Compound & Space group & Case & Method & Remark & Result \\
\hline
ZnSnPSb(010) slab & Cc & 8.4 Å film & HSE06 hybrid DFT & - & theoretical min. direct gap 1.381 eV \\
PbFe$_{2}$SnO$_{6}$(010) slab & Pmn2$_{1}$ & 11.0 Å film & r2SCAN meta-GGA & not the ground state & net magnetization 1.0 Bohr magnetons per atom \\